First-principles data

PBEsol gives the (001) surface of FeNi2 in P2/m (12.1 Å film) a D(E) averaged from about 0.2 eV below to about 0.2 eV above EF of 1.012 states/eV per atom, a spin polarization P close to the Fermi level of -67.15 % and a maximum atom-resolved spin moment of 2.836 Bohr magnetons.
WC predicts that indium at the platinum position (In_Pt) in a sheet of PtSe2 (25% In) has a calculated largest energy gap near the Fermi level of 0.806 eV and a calculated occupied-unoccupied gap of 0.000 eV.
PBE predicts that chlorine at the sulfur position (Cl_S) (site 4 of 4) in CdZn2S3 in R3 (1 in 12) has an energy of substitution of 1.23 eV.
LDA gives Li4SiGe3O10 in P1 a mass density of 3.382 g/cc, a mean NN distance of 1.731 Å, a unit-cell edge length a of 4.853 Å, a cell length b of 5.842 Å, a cell length c of 8.055 Å and an average nearest-neighbor distance around Si (CN = 4) of 1.633 Å. In the lab, Li2(Si0.25Ge0.75)2O5 (alloy, orthorhombic, Aem2) shows a density of 3.3 g/cm³ (single crystal, directly measured density).